Simulation summary

[HSE06] Cr2GaNaO8 in C2/m: volume = 13.5 Å³ per atom
[PBEsol] Zn4MgSTe4 in I-4m2, +1.5% [110] uniaxial strain: hole mass (harmonic mean over directions) = 0.249 m_e, energy relative to the unstrained cell = 0.706 meV/atom, uniaxial stress, positive in tension = 0.592 GPa